Computed values

We ran HSE06 on CuMn<sub>2</sub>O<sub>3</sub> (Cm) and found that its average volume per atom is 12.2 Å3/atom.
When Au<sub>2</sub>RuTe<sub>3</sub> (Pm) is calculated with r2SCAN+rVV10, the average volume per atom is 23.2 Å3/atom.
When Na4WSe4S (P4/nmm) is calculated with r2SCAN, the average volume per atom is 27.2 Å3/atom.
We ran r2SCAN on Fe<sub>10</sub>Ge<sub>2</sub>Y (I4/mmm) and found that its density is 7.30 g cm⁻³, its formation energy with respect to competing phases is 50 meV/atom, its cohesive energy E<sub>c</sub> is 4.64 eV/atom and its D(E<sub>F</sub>) is 0.68 per eV per atom.